Computed values

Within r2SCAN+rVV10, Ag2ZnGeTe3S in Cm is found to have a shear modulus of 16 GPa and a Young's modulus of 43 GPa.
Within r2SCAN+U, Rb16MnFe15F48 in Fmmm is found to have a shear modulus of 32 GPa and a Young's modulus of 84 GPa.
Cr2VTe4 in C2/m was studied in DFT (r2SCAN), where its shear modulus equals 32 GPa and its Young's modulus equals 80 GPa.
Within DFT (r2SCAN), Ta2V3Os in P63/mmc is found to have a shear modulus of 97 GPa and a Young's modulus of 258 GPa.
Within DFT (r2SCAN), Sr3Pt in P6322 is found to have a shear modulus of 12 GPa and a Young's modulus of 30 GPa.
Within DFT (r2SCAN), LiCuO2 in C2/m is found to have a shear modulus of 49 GPa and a Young's modulus of 125 GPa.
SrHg2Cd9 in I41/amd was studied in DFT (r2SCAN), where its shear modulus equals 22 GPa and its Young's modulus equals 58 GPa.
Within DFT (r2SCAN), Ag3AsSe4 in P-43m is found to have a shear modulus of 10 GPa and a Young's modulus of 29 GPa.
SmAgSi in P-62m was studied in DFT (r2SCAN), where its shear modulus equals 52 GPa and its Young's modulus equals 131 GPa.
Within DFT (r2SCAN), Rh3Cd2Sn in Cmmm is found to have a shear modulus of 69 GPa and a Young's modulus of 181 GPa.
In the lab, Si (Fd-3m) shows a shear modulus of 63.7 GPa (diamond cubic, 300 K, square root of c44(c11-c12)/2 from single-crystal constants) and a Young's modulus of 169 GPa (single crystal, bulk crystal). Within r2SCAN+rVV10, diamond cubic Si is found to have a shear modulus of 68 GPa and a Young's modulus of 166 GPa.
NiGaO3 in P-1 was studied in r2SCAN+U, where its shear modulus equals 97 GPa and its Young's modulus equals 252 GPa.
rucklidgeite (PbBi2Te4) in R-3m (no spin) was studied in r2SCAN+rVV10, where its shear modulus equals 21.5 GPa and its Young's modulus equals 53.1 GPa.
ScAgAl5 in P4/mmm was studied in DFT (r2SCAN), where its shear modulus equals 43 GPa and its Young's modulus equals 112 GPa.
Y7RhZr8N16 in P-1 was studied in DFT (PBEsol), where its shear modulus equals 140 GPa and its Young's modulus equals 346 GPa.
V36MoRh17C18 in P-6m2 was studied in DFT (r2SCAN), where its shear modulus equals 107 GPa and its Young's modulus equals 282 GPa.
Within r2SCAN+rVV10, InZr2Te4 in P-3m1 is found to have a shear modulus of 20 GPa and a Young's modulus of 50 GPa.
LaAu4Cd2 in I4/mmm was studied in DFT (r2SCAN), where its shear modulus equals 30 GPa and its Young's modulus equals 82 GPa.
HgZnSe2 in R3m was studied in DFT (r2SCAN), where its shear modulus equals 19 GPa and its Young's modulus equals 52 GPa.
ferberite (FeWO4) was studied in DFT (r2SCAN), where its shear modulus equals 44 GPa and its Young's modulus equals 121 GPa.
Within DFT (r2SCAN), BaPd(NO2)4·H2O in P21/c is found to have a shear modulus of 14 GPa and a Young's modulus of 35 GPa.
Within DFT (r2SCAN), Cu8In4Al4PTe15 in P1 is found to have a shear modulus of 22 GPa and a Young's modulus of 59 GPa.
Sc2Zr3Ge4 in P21/c was studied in DFT (PBEsol), where its shear modulus equals 66 GPa and its Young's modulus equals 166 GPa.
Within DFT (r2SCAN), CoNi4 in R-3m is found to have a shear modulus of 106 GPa and a Young's modulus of 273 GPa.
takedaite (Ca3(BO3)2) was studied in DFT (r2SCAN), where its shear modulus equals 39 GPa and its Young's modulus equals 102 GPa.
Zr2Ti2Co2Ga5 in P2/m was studied in DFT (r2SCAN), where its shear modulus equals 73 GPa and its Young's modulus equals 181 GPa.
La3AlSn3 in Cmcm was studied in DFT (r2SCAN), where its shear modulus equals 29 GPa and its Young's modulus equals 74 GPa.
Hf3Sn in Cmcm was studied in r2SCAN+rVV10, where its shear modulus equals 43 GPa and its Young's modulus equals 116 GPa.
Within DFT (r2SCAN), Ti6Ni16Ge7 in Fm-3m is found to have a shear modulus of 92 GPa and a Young's modulus of 238 GPa.
Zr8C3N4 in C2/m was studied in DFT (r2SCAN), where its shear modulus equals 158 GPa and its Young's modulus equals 384 GPa.
Within DFT (r2SCAN), Sb3AsS6 in Pmc21 is found to have a shear modulus of 13 GPa and a Young's modulus of 31 GPa.
Within r2SCAN+rVV10, Th2Ge in I4/mcm is found to have a shear modulus of 45 GPa and a Young's modulus of 115 GPa.